DFT results

Calculations on GaSb3(PO4)6 (space group R3) with r2SCAN yield a volume of 12.9 Å³/atom.